First-principles data

Formula & Space group & Method & θD from elastic constants [K] \\
\hline
TiPtPd2 & P4/mmm & HSE06 & 390.6 \\
CsRbBr2F2 & I4mm & optPBE-vdW & 146.5 \\